Cl5Cs3Mn (No. 140); HSE06 hybrid DFT; electronic permittivity: 2.58; refractive index: 1.61; birefringence: 0.002; reflectance below the gap: 0.054; electronic polarisability: 25.1 Å³ per formula unit
BaSe4Sm2 (No. 62); r2SCAN and r2SCAN+rVV10; electronic permittivity: 6.37; ionic permittivity: 9.23; refractive index: 2.52; birefringence: 0.083; reflectance below the gap: 0.187; electronic polarisability: 31.9 Å³ per formula unit
K3Ho(PO4)2 (P21/m); HSE06 hybrid DFT; electronic permittivity: 2.62; refractive index: 1.62; birefringence: 0.038; reflectance below the gap: 0.056; electronic polarisability: 16.1 Å³ per formula unit
O9P3Sn (No. 149); r2SCAN meta-GGA; electronic permittivity: 2.41; ionic permittivity: 4.89; refractive index: 1.55; birefringence: 0.059; reflectance below the gap: 0.047; electronic polarisability: 16.2 Å³ per formula unit